Simulation summary

| crystal | space group | functional | remark | mixing energy relative to W and Ta in the Im-3m structure [meV atom⁻¹] |
|---|---|---|---|---|
| cubic TaW7 | Im-3m, cubic | DFT (PBEsol) | doubtful | -52.01 |